First-principles data

formula & space group & case & theory & remark & defect formation energy [eV] \\
\hline
Mo$_2$NiAl$_9$ & No. 1 & N$_{\mathrm{i}}^{0}$, supercell size: 36 atoms, reference: pure elements & PBEsol & - & -0.3 \\
Zr$_3$SnTe$_8$ & No. 186 & Sn$_{\mathrm{i}}^{0}$, supercell size: 24 atoms, reference: pure elements & LDA & doubtful: it includes the strain energy of another functional's geometry & -1.2 \\
ScAuAl & P-62c & neutral Al vacancy, 36-atom cell, from the pure elements & PBEsol & doubtful & 2.2 \\
Y6BiP2Te3 & P-1 & neutral Y vacancy (next to 1 Bi, 2 P and 3 Te), 36-atom cell, from the pure elements & PET-OMat-S (machine-learned potential) & - & 2.4 \\
Hf$_4$C$_3$S & No. 166 & O$_{\mathrm{i}}^{0}$, supercell size: 32 atoms, reference: pure elements & PBEsol & - & -0.5 \\
ThAsS & No. 129 & C$_{\mathrm{i}}^{0}$, supercell size: 24 atoms, reference: pure elements & SG4 & doubtful & 3.0 \\
MgZn$_5$O$_6$ & No. 3 & V$_{\mathrm{Zn}}^{0}$ (site 3 of 3), supercell size: 24 atoms, reference: pure elements & PBEsol+D3(BJ) & doubtful: it includes the strain energy of another functional's geometry & 6.2 \\
copper(II) oxide & No. 131 & V$_{\mathrm{Cu}}^{0}$, Cu-rich chemical potentials, 32 atoms per supercell, biaxial ε$_∥$ = +1.5% in (001) & PBEsol & doubtful & 1.5 \\
Zr$_4$AuIn$_3$ & No. 123 & Au$_{\mathrm{In}}^{0}$ (site 1 of 2), supercell size: 32 atoms, reference: pure elements & MS0 & doubtful: it includes the strain energy of another functional's geometry & -0.2 \\
Hf$_2$MoPd & No. 225 & V$_{\mathrm{Pd}}^{0}$, supercell size: 32 atoms, reference: pure elements & HSE06 & doubtful: it includes the strain energy of another functional's geometry & 3.7 \\
Zr$_6$CoAs$_2$ & No. 157 & Co$_{\mathrm{i}}^{0}$, supercell size: 27 atoms, reference: pure elements & r²SCAN & - & 1.6 \\
Mn2Cl2BrI & Cm & neutral Mn interstitial, 24-atom cell, from the pure elements & rVV10 & - & 2.5 \\